We ran r2SCAN + SOC on C7H5N3S2 (space group P21/c) and found that its magnitude of the valence-band spin splitting is 0.00 meV, its valence-band spin-splitting strength α_v is 0.00 eV Å, its spin-orbit-induced spin splitting in the conduction band is 0.00 meV and its spin-splitting parameter α of the conduction band is 0.00 eV Å. We ran r2SCAN + SOC on Ca2HgO2Cl2 (space group C2/m) and found that its magnitude of the valence-band spin splitting is 0.00 meV, its valence-band spin-splitting strength α_v is 0.00 eV Å, its spin-orbit-induced spin splitting in the conduction band is 0.00 meV and its spin-splitting parameter α of the conduction band is 0.00 eV Å. We ran r2SCAN + SOC on Li3At2Cl (space group Imm2) and found that its magnitude of the valence-band spin splitting is 0.00 meV, its valence-band spin-splitting strength α_v is 0.08 eV Å, its spin-orbit-induced spin splitting in the conduction band is 0.00 meV and its spin-splitting parameter α of the conduction band is 0.06 eV Å. When ZnCN3H6I3 (space group P1) is calculated with r2SCAN + SOC, the magnitude of the valence-band spin splitting is 0.00 meV, the valence-band spin-splitting strength α_v is 0.07 eV Å, the spin-orbit-induced spin splitting in the conduction band is 10 meV and the spin-splitting parameter α of the conduction band is 0.31 eV Å. We ran r2SCAN + SOC on SnF3 (space group Fm-3m) and found that its magnitude of the valence-band spin splitting is 0.00 meV, its valence-band spin-splitting strength α_v is 0.00 eV Å, its spin-orbit-induced spin splitting in the conduction band is 0.00 meV and its spin-splitting parameter α of the conduction band is 0.00 eV Å. We ran r2SCAN + SOC on C7H6O3S (space group P21/c) and found that its magnitude of the valence-band spin splitting is 0.00 meV, its valence-band spin-splitting strength α_v is 0.00 eV Å, its spin-orbit-induced spin splitting in the conduction band is 0.00 meV and its spin-splitting parameter α of the conduction band is 0.00 eV Å. We ran r2SCAN + SOC on C6H4BF3O2 (space group P-1) and found that its magnitude of the valence-band spin splitting is 0.00 meV, its valence-band spin-splitting strength α_v is 0.00 eV Å, its spin-orbit-induced spin splitting in the conduction band is 0.00 meV and its spin-splitting parameter α of the conduction band is 0.00 eV Å. We ran r2SCAN + SOC on HgAsP (space group P1) and found that its magnitude of the valence-band spin splitting is 110 meV, its spin-orbit-induced spin splitting in the conduction band is 39 meV and its spin-splitting parameter α of the conduction band is 0.27 eV Å. When Cu2SiSe2S (space group Cmc21) is calculated with r2SCAN + SOC, the magnitude of the valence-band spin splitting is 13 meV, the spin-orbit-induced spin splitting in the conduction band is 2 meV and the spin-splitting parameter α of the conduction band is 0.16 eV Å. When Rb3Y2(BO3)3 (space group Pna21) is calculated with r2SCAN + SOC, the magnitude of the valence-band spin splitting is 0.00 meV and the spin-orbit-induced spin splitting in the conduction band is 0.00 meV. When N2O4 (space group P21/c) is calculated with r2SCAN + SOC, the magnitude of the valence-band spin splitting is 0.00 meV, the valence-band spin-splitting strength α_v is 0.00 eV Å, the spin-orbit-induced spin splitting in the conduction band is 0.00 meV and the spin-splitting parameter α of the conduction band is 0.00 eV Å. We ran r2SCAN + SOC on C22H30N4O6 (space group P-1) and found that its magnitude of the valence-band spin splitting is 0.00 meV, its valence-band spin-splitting strength α_v is 0.00 eV Å, its spin-orbit-induced spin splitting in the conduction band is 0.00 meV and its spin-splitting parameter α of the conduction band is 0.00 eV Å.